formula  space group  case  functional  remark  result
V-Ni compound VNi₅  Cmmm  neutral vacant vanadium site (Va_{V}), Ni-rich limit, 36-atom supercell  PBEsol  -  E_form 1.74 eV
chalcopyrite silver thioaluminate  -  -  PBEsol  -  E_f -0.76 eV per atom
hafnium aluminum phosphide (Hf₄AlP)  P4/mcc  (101)-oriented surface, film thickness 6.1 Å  MVS  -  calculated band gap Eg 0.00 eV
titanium zirconium molybdenum carbide (Ti₂Zr₂MoC₅)  R3m  -  HSEsol  -  density of states N(E) averaged over approximately EF ± 0.4 eV 0.183 states/eV per atom
Ba9In4  P-1  -  HSE06  -  density of states N(E) averaged over approximately EF ± 0.4 eV 1.016 states/eV per atom
BaMg2S3  Immm  Se substituting for S (6-fold site), 1 in 27  PBEsol  -  substitutional energy 0.35 eV
Ta5Fe  P4/mmm  (101) surface, 6.0 Å film  r2SCAN+rVV10  -  net spin moment 0.26 μB/atom
V₄CP₂N  P-3m1  -  mBEEF  -  density of states N(E) averaged over approximately EF ± 0.4 eV 0.594 states/eV per atom
palladium indium antimonide (Pd₁₂InSb₃)  P4/mmm  -  r²SCAN  -  lattice parameter a 4.019 Å; cell parameter along the c axis 16.01 Å
CaMg2Co9  R-3m  neutral Mg vacancy, 36-atom cell, from the pure elements  PBEsol  -  E_form 2.82 eV
In5AlP4Sb2  P3m1  neutral Al-on-Sb antisite (site 2 of 2), 36-atom cell, from the pure elements  PBEsol  doubtful  E_form 0.95 eV
TiNbCN  I4₁md  (110)-oriented surface, film thickness 4.6 Å  PBEsol  -  work function Φ 3.77 eV
La-Ir-Ag-Ga compound La₂Ir₃AgGa₄  P-4m2  neutral vacant Ga site (VGa) (site 2 of 3), 30-atom cell, μi = μi(pure element)  PBEsol  -  E_form 2.14 eV
Ba-Sc-Pt compound BaSc₂Pt₂  I4/mmm  neutral Sc-on-Pt antisite (ScPt), 25-atom cell, μi = μi(pure element)  PBEsol  -  E_form 3.74 eV
Co-Cu compound Co₅Cu  P-6m2  (11-20)-oriented surface, film thickness 3.7 Å  PBEsol  doubtful  spin polarization near EF -69.15 %
V4AgTe8  F-43m  (001) surface, 5.4 Å film  HSE06  -  calculated band gap Eg 0.00 eV
Mo-Cr compound Mo₄Cr₃  P6/mmm  neutral vacant Mo site (VMo) (14-fold site), Cr-rich limit, 28-atom supercell  r2SCAN+rVV10  -  E_form 3.13 eV
GeSi₂  P2₁/m  (100)-oriented surface, H-terminated 11.0 Å slab  TASK  -  ionization energy 4.96 eV
francium scandium silver chloride (Fr₂ScAgCl₆)  I4/mmm  S incorporated on the Cl sublattice (SCl), sublattice concentration 1/18  r²SCAN  -  total spin moment per cell 1 μB; maximum local spin moment 0.625 μB
LiLa₂AuO₂Se₂  P-4m2  Cd incorporated on the Li sublattice (CdLi), sublattice concentration 1/4  TASK  -  calculated width of the largest electronic gap close to EF 1.709 eV; calculated highest occupied to lowest unoccupied eigenvalue gap 0.000 eV
Ga₃PSb₂  R3  Ge incorporated on the Ga sublattice (GeGa) (site 3 of 4), sublattice concentration 1/24  N12  doubtful: it includes the strain energy of another functional's geometry  substitutional energy 0.93 eV
RbSiH3  P21/m  (100) surface, 13.8 Å film  r²SCAN  -  surface formation energy 0.17 J m-2
Ta2NbO6  P42/mnm  -  SCAN+rVV10  doubtful: it includes the strain energy of another functional's geometry  E_f -2.87 eV per atom
Mg-Y-Cu compound Mg₄Y₃Cu₂  -  (001) slab, thickness ≈ 8 Å, indices referred to the ordered cell, Lu substituted for the outermost Y  PBEsol  -  average nearest-neighbor distance ⟨dNN⟩ 2.805 Å; thickness t measured between outermost atomic centres 5.277 Å; nearest-neighbour separation between a substitutional atom and the host film 2.663 Å